DFT results

When Zn and Ti co-doped wurtzite Al0.67Sc0.33N (8.33% and 8.33% of cation sites, respectively) (stress-free, one quasi-random Al24Sc16Ti4Zn4N48 cell, uniform polarization reversal through the layered hexagonal structure) is calculated with r²SCAN (remark: the same calculation in r2SCAN+rVV10 missed its lab check; real films switch at far lower fields), the ideal coercive field from the steepest point of the switching energy profile, forward is 8.2 MV/cm and the intrinsic coercive field from the maximum slope of the switching path, backward is 7.3 MV/cm.

We ran LDA on polar Pca2₁ Hf0.5Zr0.5O2 containing Ba on 3.12% of cation sites together with compensating O-site vacancies on 1.56% of O sites ((001) film at -2% biaxial strain, one quasi-random Zr16Hf15BaO63 cell, uniform polarization reversal with oxygen crossing the cation planes, through Pbcm) (remark: the same calculation in r2SCAN+rVV10 missed its lab check; real films switch at far lower fields) and found that its ideal coercive field from the steepest point of the switching energy profile, forward is 19.3 MV/cm and its intrinsic coercive field from the maximum slope of the switching path, backward is 21.7 MV/cm.

When polar Pca2₁ Hf0.5Zr0.5O2 containing Sr on 3.12% of cation sites together with compensating O-site vacancies on 1.56% of O sites ((111) film at -3% biaxial strain, one quasi-random Zr16Hf15SrO63 cell, uniform polarization reversal with oxygen crossing the cation planes, through Pbcm) is calculated with r²SCAN (remark: the same calculation in r2SCAN+rVV10 missed its lab check; real films switch at far lower fields), the ideal coercive field from the steepest point of the switching energy profile, forward is 15.7 MV/cm and the intrinsic coercive field from the maximum slope of the switching path, backward is 19.0 MV/cm.

When Ge- and Ce-codoped o-Hf0.5Zr0.5O2 (Pca2₁), Ge at 6.25% and Ce at 6.25% of the cation sublattice (stress-free, one quasi-random Hf14Zr14Ge2Ce2O64 cell, uniform polarization reversal with the polar and spacer layers swapping roles) is calculated with r²SCAN+rVV10 (remark: this method missed its lab check; another path to the same state is lower; real films switch at far lower fields), the ideal coercive field from the steepest point of the switching energy profile, forward is 9.5 MV/cm and the intrinsic coercive field from the maximum slope of the switching path, backward is 11.7 MV/cm.

We ran r²SCAN+rVV10 on Mg and Hf co-doped wurtzite AlN (8.33% and 8.33% of cation sites, respectively) ((0001) film at 0% biaxial strain, one quasi-random Al40Mg4Hf4N48 cell, uniform polarization reversal through the layered hexagonal structure) (remark: this method missed its lab check; real films switch at far lower fields) and found that its ideal coercive field from the steepest point of the switching energy profile, forward is 29.6 MV/cm and its intrinsic coercive field from the maximum slope of the switching path, backward is 28.8 MV/cm.

When polar orthorhombic (Pca21) ZrO2 with Ba on 6.25% of the cation sites and Ta on 12.5% of the cation sites (stress-free, one quasi-random Zr26Ta4Ba2O64 cell, uniform polarization reversal with oxygen crossing the cation planes, through Pbcm) is calculated with PBEsol (remark: the same calculation in r2SCAN+rVV10 missed its lab check; real films switch at far lower fields), the ideal coercive field from the steepest point of the switching energy profile, forward is 12.8 MV/cm and the intrinsic coercive field from the maximum slope of the switching path, backward is 14.6 MV/cm.

We ran PBEsol on Zn and Ti co-doped wurtzite AlN (16.7% and 16.7% of cation sites, respectively) ((0001) film at -3% biaxial strain, one quasi-random Al32Zn8Ti8N48 cell, uniform polarization reversal through the layered hexagonal structure) (remark: the same calculation in r2SCAN+rVV10 missed its lab check; real films switch at far lower fields) and found that its ideal coercive field from the steepest point of the switching energy profile, forward is 41.7 MV/cm and its intrinsic coercive field from the maximum slope of the switching path, backward is 40.2 MV/cm.

We ran r²SCAN+rVV10 on polar Pca2₁ HfO2 containing Er on 6.25% of cation sites together with compensating O-site vacancies on 1.56% of O sites ((111) film at 0% biaxial strain, one quasi-random Hf30Er2O63 cell, uniform polarization reversal with oxygen crossing the cation planes, through Pbcm) (remark: this method missed its lab check; real films switch at far lower fields) and found that its ideal coercive field from the steepest point of the switching energy profile, forward is 19.3 MV/cm and its intrinsic coercive field from the maximum slope of the switching path, backward is 18.1 MV/cm.

When Si- and Ce-codoped o-ZrO2 (Pca2₁), Si at 3.12% and Ce at 3.12% of the cation sublattice (stress-free, one quasi-random Zr30SiCeO64 cell, uniform polarization reversal with the polar and spacer layers swapping roles) is calculated with LDA (remark: the same calculation in r2SCAN+rVV10 missed its lab check; real films switch at far lower fields), the ideal coercive field from the steepest point of the switching energy profile, forward is 7.4 MV/cm and the intrinsic coercive field from the maximum slope of the switching path, backward is 8.1 MV/cm.

When polar Pca2₁ Hf0.25Zr0.75O2 containing Sr on 6.25% of cation sites together with compensating O-site vacancies on 3.12% of O sites (stress-free, one quasi-random Zr23Hf7Sr2O62 cell, uniform polarization reversal with oxygen crossing the cation planes, through Pbcm) is calculated with r²SCAN (remark: the same calculation in r2SCAN+rVV10 missed its lab check; real films switch at far lower fields), the ideal coercive field from the steepest point of the switching energy profile, forward is 16.7 MV/cm and the intrinsic coercive field from the maximum slope of the switching path, backward is 16.7 MV/cm.

We ran r²SCAN+rVV10 on polar orthorhombic (Pca21) HfO2 with Y on 6.25% of the cation sites and Nb on 6.25% of the cation sites ((001) film at 0% biaxial strain, one quasi-random Hf28Y2Nb2O64 cell, uniform polarization reversal with the polar and spacer layers swapping roles) (remark: this method missed its lab check; real films switch at far lower fields) and found that its ideal coercive field from the steepest point of the switching energy profile, forward is 14.7 MV/cm and its intrinsic coercive field from the maximum slope of the switching path, backward is 14.6 MV/cm.

When polar Pca2₁ Hf0.5Zr0.5O2 containing Be on 3.12% of cation sites together with compensating O-site vacancies on 1.56% of O sites ((111) film at -2% biaxial strain, one quasi-random Zr16Hf15BeO63 cell, uniform polarization reversal through the tetragonal structure) is calculated with PBEsol (remark: the same calculation in r2SCAN+rVV10 missed its lab check; the tetragonal structure is distorted; real films switch at far lower fields), the ideal coercive field from the steepest point of the switching energy profile, forward is 15.0 MV/cm and the intrinsic coercive field from the maximum slope of the switching path, backward is 7.2 MV/cm.

When polar Pca2₁ ZrO2 containing La on 6.25% of cation sites together with compensating O-site vacancies on 1.56% of O sites ((001) film at +2% biaxial strain, one quasi-random Zr30La2O63 cell, uniform polarization reversal with oxygen crossing the cation planes, through Pbcm) is calculated with r²SCAN+rVV10 (remark: this method missed its lab check; real films switch at far lower fields), the ideal coercive field from the steepest point of the switching energy profile, forward is 13.9 MV/cm and the intrinsic coercive field from the maximum slope of the switching path, backward is 13.5 MV/cm.

When wz-ZnS with a cation-site Mg concentration of 33.3% (stress-free, one quasi-random Zn32Mg16S48 cell, uniform polarization reversal through the layered hexagonal structure) is calculated with LDA (remark: the same calculation in r2SCAN+rVV10 missed its lab check; real films switch at far lower fields), the ideal coercive field from the steepest point of the switching energy profile, forward is 31.6 MV/cm and the intrinsic coercive field from the maximum slope of the switching path, backward is 31.6 MV/cm.

We ran PBEsol on HfO2 in the polar orthorhombic Pca2_1 structure with S substituted on 3.12% of the anion sites (stress-free, Hf32O62S2 cell, uniform polarization reversal through the tetragonal structure) (remark: the same calculation in r2SCAN+rVV10 missed its lab check; the tetragonal structure is distorted; real films switch at far lower fields) and found that its ideal coercive field from the steepest point of the switching energy profile, forward is 18.7 MV/cm and its intrinsic coercive field from the maximum slope of the switching path, backward is 20.1 MV/cm.

When polar orthorhombic (Pca21) HfO2 with Eu on 12.5% of the cation sites and compensating vacancies on 3.12% of the O sites (stress-free, one quasi-random Hf28Eu4O62 cell, uniform polarization reversal with oxygen crossing the cation planes, through Pbcm) is calculated with r²SCAN+rVV10 (remark: this method missed its lab check; real films switch at far lower fields), the ideal coercive field from the steepest point of the switching energy profile, forward is 21.6 MV/cm and the intrinsic coercive field from the maximum slope of the switching path, backward is 30.6 MV/cm.